Simulation summary

At the PBE level, lutetium(III) fluoride (P-3m1) (biaxially strained by -1.2% in the (0001) plane) shows an electron effective mass of 0.51 m_0.
According to r2SCAN, K2TaNbO6 (P4mm) (biaxially strained by -1% in the (001) plane) (remark: doubtful) has a hole eff. mass (directional harmonic avg.) of 1.481 m_0.